Computed values

When the appearance of I⁺ from gaseous GaBrI under electron impact (co-products: GaBr + 2 e⁻) is calculated with ωB97M-V//ωB97X-D3(BJ) (remark: not checked against measurements), the thermochemical threshold Eth(0 K) is 11.14 eV.
When the gas-phase DEA reaction e⁻ + ZrO → Zr⁻ + O is calculated with r2SCAN-D4//ωB97X-D3(BJ) (remark: not checked against measurements; a ground state's spin is unsure; an atom's spin-orbit lowering may be too small), the thermochemical threshold Eth(0 K) is 7.28 eV.
When the gas-phase dissociative ionization e⁻ + MnO2F → MnOF + O⁺ + 2 e⁻ is calculated with ωB97M-V//ωB97X-D3(BJ) (remark: not checked against measurements; unsure, as CCSD(T) disagrees; a ground state's spin is unsure; spin-contaminated), the thermochemical threshold Eth(0 K) is 16.97 eV.
When the reaction CClBr2(g) + e⁻ → CClBr⁺(g) + Br(g) + 2e⁻ is calculated with CCSD(T)//ωB97X-D3(BJ) (remark: not checked against measurements), the thermochemical threshold Eth(0 K) is 11.19 eV.
We ran B2GP-PLYP-D3(BJ)//ωB97X-D3(BJ) on the gas-phase dissociative ionization e⁻ + InH3(C2H4) → InH2(C2H4) + H⁺ + 2 e⁻ (remark: not checked against measurements) and found that its thermochemical threshold Eth(0 K) is 16.50 eV.
We ran r2SCAN-D4//ωB97X-D3(BJ) on the gas-phase dissociative ionization e⁻ + CoMe(CO)3 → Co(CO)3 + CH3⁺ + 2 e⁻ (remark: not checked against measurements; the double hybrid and the other functionals disagree; a ground state's spin is unsure) and found that its thermochemical threshold Eth(0 K) is 11.83 eV.
We ran ωB97M-V//ωB97X-D3(BJ) on the gas-phase dissociative ionization e⁻ + BMe2I → BMeI + CH3⁺ + 2 e⁻ (remark: not checked against measurements) and found that its thermochemical threshold Eth(0 K) is 14.27 eV.
When the gas-phase dissociative electron attachment e⁻ + TiCl2(NEt2) → TiCl(NEt2) + Cl⁻ is calculated with ωB97M-V//ωB97X-D3(BJ) (remark: not checked against measurements), the thermochemical threshold Eth(0 K) is 1.16 eV.
When the reaction H2O(g) + e⁻ → OH⁺(g) + H(g) + 2e⁻ is calculated with ωB97M-V//ωB97X-D3(BJ) (remark: not checked against measurements), the thermochemical threshold Eth(0 K) is 17.97 eV.
When the reaction CuF2(g) + e⁻ → CuF⁺(g) + F(g) + 2e⁻ is calculated with CCSD(T)//ωB97X-D3(BJ) (remark: not checked against measurements), the thermochemical threshold Eth(0 K) is 14.33 eV.
We ran B2GP-PLYP-D3(BJ)//ωB97X-D3(BJ) on the gas-phase dissociative ionization e⁻ + AlMe2(SiMe3) → AlMe(SiMe3)⁺ + CH3 + 2 e⁻ (remark: not checked against measurements) and found that its thermochemical threshold Eth(0 K) is 8.95 eV.
When the gas-phase dissociative electron attachment e⁻ + CClBr3 → CClBr2 + Br⁻ is calculated with CCSD(T)//ωB97X-D3(BJ) (remark: not checked against measurements), the thermochemical threshold Eth(0 K) is -1.00 eV.
When the dissociative attachment process e + VO2F → F⁻ + VO2 in the gas phase is calculated with B2GP-PLYP-D3(BJ)//ωB97X-D3(BJ) (remark: not checked against measurements), the thermochemical threshold Eth(0 K) is 2.75 eV.
We ran CCSD(T)//ωB97X-D3(BJ) on the appearance of H⁺ from gaseous CHClBrI under electron impact (co-products: CClBrI + 2 e⁻) and found that its thermochemical threshold Eth(0 K) is 17.53 eV.
When the reaction MoO2(OH)(g) + e⁻ → MoO(OH)⁺(g) + O(g) + 2e⁻ is calculated with PBE0-D3(BJ)//ωB97X-D3(BJ) (remark: not checked against measurements), the thermochemical threshold Eth(0 K) is 14.08 eV.
We ran ωB97M-V//ωB97X-D3(BJ) on dissociative electron attachment to gas-phase CHI2 yielding CHI⁻ + I (remark: not checked against measurements) and found that its thermochemical threshold Eth(0 K) is 0.71 eV.